{"compound": "Ti₃Zr", "space_group": "Cmcm, #63", "method": "r2SCAN meta-GGA", "C11 [GPa]": 169, "C12 [GPa]": 79.4, "C13 [GPa]": 74.9, "C22 [GPa]": 171, "C23 [GPa]": 70.7, "C33 [GPa]": 183}
{"compound": "Zn₄Ba₃Si₄", "space_group": "Immm, #71", "method": "r2SCAN meta-GGA", "mean atomic volume [Å^3/atom]": 24}
{"compound": "Y₆P₅Te", "space_group": "C2/m, #12", "method": "r2SCAN meta-GGA", "mean atomic volume [Å^3/atom]": 24}
{"compound": "ThSrK₂S₄", "space_group": "P2/m, #10", "method": "r2SCAN+rVV10", "mean atomic volume [Å^3/atom]": 28}
{"compound": "NiRu2IrAl4", "space_group": "R-3m", "method": "r2SCAN meta-GGA", "electric field gradient (EFG) V_zz at nickel nuclei [×10²¹ V/m²]": 0.33, "EFG asymmetry (Ni)": 0.00, "absolute value of the nuclear quadrupole coupling constant of nickel [MHz]": 1.29, "highest nuclear quadrupole resonance frequency of nickel [MHz]": 0.643, "electric field gradient (EFG) V_zz at ruthenium nuclei [×10²¹ V/m²]": 0.53, "EFG asymmetry (Ru)": 0.00}
{"compound": "CdBe2Se3", "space_group": "Fdd2", "method": "r2SCAN meta-GGA", "C44 [GPa]": 45.6, "C55 [GPa]": 45.1, "C66 [GPa]": 25.4}
{"compound": "C6H9BrN4O", "space_group": "P-1", "method": "r2SCAN+rVV10", "electric field gradient (EFG) V_zz at oxygen nuclei [×10²¹ V/m²]": -13.7, "EFG asymmetry (O)": 0.79, "absolute value of the nuclear quadrupole coupling constant of oxygen [MHz]": 8.45, "highest nuclear quadrupole resonance frequency of oxygen [MHz]": 2.31, "electric field gradient (EFG) V_zz at bromine nuclei [×10²¹ V/m²]": -6.51, "EFG asymmetry (Br)": 0.77}
{"compound": "Ir₃ScB", "space_group": "Pm3̄m, #221", "method": "r2SCAN meta-GGA", "g(E_F) [per eV per atom]": 0.42}
{"compound": "AuPt₉V₂", "space_group": "P4/mmm, #123", "method": "r2SCAN meta-GGA", "theoretical band gap [eV]": 0.0}
{"compound": "NpTl₃K₂O₆", "space_group": "C2/m, #12", "method": "r2SCAN meta-GGA", "electron effective mass for density of states calculations [mₑ]": 38, "effective conduction band density of states (300 K) [cm^-3]": 5.9e+21, "energy difference between the first and second conduction bands [eV]": 0.65, "m_h [mₑ]": 1.1, "hole DOS mass m_dh [mₑ]": 1.1, "N_v at 300 K [cm^-3]": 3e+19}
{"compound": "C₄H₇Cl₃O", "space_group": "P2₁/c, #14", "method": "r2SCAN + spin-orbit coupling", "spin splitting of the valence band [meV]": 0.00, "α (VB spin splitting) [eV Å]": 0.00, "conduction band spin-splitting energy [meV]": 0.00, "SOC-induced spin-splitting parameter α (conduction band) [eV Å]": 0.00}
{"compound": "Pt₅Sb₂", "space_group": "Cmcm, #63", "method": "r2SCAN meta-GGA", "orbital-resolved DOS at E_F for Pt 5d (eV⁻¹ per Pt atom)": 0.50, "orbital-resolved DOS at E_F for Sb 5s (eV⁻¹ per Sb atom)": 0.11, "orbital-resolved DOS at E_F for Sb 5p (eV⁻¹ per Sb atom)": 0.33}
{"compound": "ZrHfAsP", "space_group": "P6₃mc, #186", "method": "r2SCAN meta-GGA", "mean atomic volume [Å^3/atom]": 19}
{"compound": "HgRhPu", "space_group": "Cmcm, #63", "method": "r2SCAN meta-GGA", "real part of the dielectric function at 633 nm": -0.93, "absorptive part ε_2 of the complex permittivity for 633 nm light": 21}
{"compound": "CoFeSc₆", "space_group": "I4/mmm, #139", "method": "r2SCAN meta-GGA", "absorptive part of the interband relative permittivity at 3 eV": 13, "absorptive part of the interband relative permittivity at 5 eV": 6.0}
{"compound": "Pu₃CeRb₃S₈", "space_group": "R3̄m, #166", "method": "r2SCAN+rVV10", "transport spin polarization P_t [%]": 100}